Simulation summary

Within r2SCAN, tetragonal MnCoSn₄ in P4/mcc is found to have a bulk modulus B of 69 GPa.
tetragonal In₃GaAl₄As₈ in P-42m was studied in r2SCAN, where its atomic volume equals 24.8 A^3/atom.
Within r²SCAN+D4, the (010) surface of monoclinic S in C2/c is found to have a surface energy of 0.09 J m⁻².
LiNbO3-type FeScO₃ was studied in HSE06, where its atomic volume equals 10.8 A^3/atom.
monoclinic Ti₃V₂N₅ in P2/c was studied in r2SCAN, where its total magnetic moment per atom equals 0.00 μ_B/atom.
The (301) surface of tetragonal GeTcO₄ in I4₁md was studied in r2SCAN (remark: may be polar), where its surface energy equals 1.35 J m⁻².
tetragonal Cd₄AsPBr₂ in I-42m was studied in AFQMC on cohesion (against r²SCAN+rVV10), where its ΔE_coh (AFQMC − DFT) equals -0.14 eV per atom.
Within r2SCAN, MnPdGa in P63/mmc is found to have a maximum local magnetic moment of 4.02 μB, a magnetisation μ0M of 1.05 T, a magnitude of the spin polarization at the Fermi level of 1 % and a lowest energy among non-FM spin configurations, referenced to FM of 20 meV per magnetic atom.
Within r²SCAN+rVV10, monoclinic MnOCl in P2₁/m is found to have a mass density of 3.59 g cm⁻³, a formation energy with respect to competing phases of 57 meV/atom and an E_coh per atom of 4.36 eV per atom.
orthorhombic Cd₂Zn₃O₅ in Cmc2₁ was studied in r2SCAN, where its atomic volume equals 12.3 A^3/atom.
Within SCAN, rhombohedral Sc₂(CN₂)₃ in R-3c is found to have an enthalpy of formation of -0.88 eV per atom.
Within r2SCAN, melilite-type Sr₂Al₂SiO₇ is found to have a total magnetic moment per atom of 0.00 μ_B/atom.
Within HSE06, orthorhombic ZnGa₂SnN₄ in Pna2₁ is found to have a computed electronic band gap of 2.06 eV.
hexagonal Ta₂MnCo₃ in P6₃/mmc (double counting: fixed, bands: pbesol, kelvin: 600) was studied in PBEsol+DMFT at 600 K with a fixed double counting, paramagnetic, where its PM-state E_gap (DMFT) equals 0.0 eV, its correlation-induced mass enhancement calculated with DMFT equals 1.64, its DMFT electronic specific heat coefficient per formula unit equals 43.0 mJ/(mol K²), its long-time local moment from DMFT equals 1.16 μB and its DMFT local moment μ_loc (instantaneous) equals 2.31 μB.
Within the RPA on formation and cohesion (on r²SCAN's orbitals), rhombohedral In(NO₂)₃ in R-3 is found to have a RPA cohesive energy of 3.48 eV per atom.
Within PBEsol+DMFT at 600 K with a fixed double counting, paramagnetic, cubic Fe₃Au in Pm-3m is found to have a PM-state E_gap (DMFT) of 0.0 eV, a highest DMFT-calculated instantaneous local moment along the quantization axis of 2.63 μB and a largest long-lived local moment along one axis in paramagnetic DMFT of 2.29 μB.
Within r2SCAN, monoclinic CuGaAlPN₄ in Pc is found to have a bulk modulus B of 209 GPa.
cubic ScTiCo₆ in Fm-3m was studied in r2SCAN, where its total magnetic moment per atom equals 0.83 μ_B/atom.
Within r2SCAN, tetragonal NbCo₂Pt in I4/mmm is found to have an enthalpy of formation of -0.23 eV per atom.
tetragonal Zn₉Be₂Mn₂As₂Te₁₀ in P-4m2 was studied in r²SCAN+rVV10, where its mass density equals 5.58 g cm⁻³, its formation energy with respect to competing phases equals 30 meV/atom and its E_coh per atom equals 2.91 eV per atom.
Within r2SCAN, BaCaSn4 in P-3m1 is found to have a G-modulus of 21 GPa and a modulus of elasticity in tension of 53 GPa.
triclinic Na₁₅Sn₄ReO₁₈F₂ in P-1 was studied in r²SCAN+rVV10, where its enthalpy of formation equals -2.05 eV per atom.
orthorhombic Y₆B in Pmma was studied in r2SCAN, where its atomic volume equals 29.2 A^3/atom.
monoclinic FeCN₃H₆S₂ in P2₁/c was studied in r²SCAN+rVV10, where its mass density equals 1.98 g cm⁻³, its formation energy with respect to competing phases equals 9 meV/atom and its E_coh per atom equals 4.00 eV per atom.
Within r²SCAN+rVV10, hexagonal CrFe₃As₃ in P6₃/mmc is found to have an enthalpy of formation of -0.09 eV per atom.
Within r²SCAN+rVV10, trigonal Mg₁₀MnBi₆Te₂ in P3m1 is found to have a G-modulus of 15 GPa and a modulus of elasticity in tension of 38 GPa.
Within r2SCAN, monoclinic Zn₂AuO₃ in C2/m is found to have a mass density of 8.24 g cm⁻³ and an E_coh per atom of 3.58 eV per atom.
HgCdPoTe in Pbam (no spin) was studied in r²SCAN+rVV10, where its mass density equals 7.69 g cm⁻³ and its E_coh per atom equals 1.99 eV per atom.
tetragonal TiV₂O₆ in P4₂/mnm was studied in r²SCAN+U, where its atomic volume equals 10.0 A^3/atom.
Mg3VO4 in Cmmm was studied in r2SCAN, where its bulk modulus B equals 173 GPa.
Within r²SCAN+U+rVV10, triclinic Bi₂FePdO₆ in P-1 is found to have an atomic volume of 13.9 A^3/atom.
The (221) surface of Pb2AlOsO6 in Fm-3m was studied in r2SCAN, where its surface energy equals 1.07 J m⁻².